Formula & Symmetry & Theory & Absorptive part of the interband relative permittivity at 3 eV & Absorptive part of the interband relative permittivity at 5 eV \\
\hline
Ti2TaNi2Al5 & P4/mbm & r2SCAN & 12 & 11 \\